{"compound": "cyclo[CCH(O)CH2CH2CCHCH2CH2]_ads → cyclo[CCH(O)CH2CH2CCHCH2CH]_ads + H_ads at the ruthenium (0001) surface", "method": "harmonic transition-state theory on optB88-vdW//rev-vdW-DF2", "remark": "the same calculation in rev-vdW-DF2 missed its lab check on barriers", "log10 of the rate constant of the forward reaction in s⁻¹ at 200 °C": 10.2, "log10 of the rate constant of the forward reaction in s⁻¹ at 300 °C": 10.8, "log10 of the rate constant of the forward reaction in s⁻¹ at 400 °C": 11.2, "lg(k_rev/s⁻¹) at 300 °C, site-normalised, unit coverages": 7.4}
{"compound": "H scission step SiH2OC(CH3)(CHC(CH3)(O))* → SiHOC(CH3)(CHC(CH3)(O))* + H* on the (110) facet of Mo", "method": "harmonic transition-state theory on r²SCAN+rVV10//rev-vdW-DF2", "remark": "the same calculation in rev-vdW-DF2 missed its lab check on barriers", "log10 of the rate constant of the forward reaction in s⁻¹ at 200 °C": 13.0, "log10 of the rate constant of the forward reaction in s⁻¹ at 300 °C": 13.1, "log10 of the rate constant of the forward reaction in s⁻¹ at 400 °C": 13.1, "lg(k_rev/s⁻¹) at 300 °C, site-normalised, unit coverages": 10.4}